Q: What does r2SCAN meta-GGA give for a (001) slab of Au₃Sn₂Ge₂ (C2/m, monoclinic) (12.5 Å film)?
A: The surface energy σ is 0.82 J/m^2.

Q: What does HSE06 hybrid DFT give for Lu₄Te₃SO₃ (C2, monoclinic) (remark: doubtful: the k-mesh, or the interpolation on it, may be too coarse)?
A: The median photon energy of the optical transitions is 3.280 eV.